DFT results

crystal & case & functional & remark & ¹⁷O C_Q [MHz] \\
\hline
amorphous In-Ga-Zn oxide (In:Ga:Zn = 5:1:3) & O atom (bonded to 3 In at 2.03 to 2.11 Å), defect-free, quenched sample 4 & HSE06 on r2SCAN geometries & such values missed their lab check; a learned potential made the glass & 6.12 \\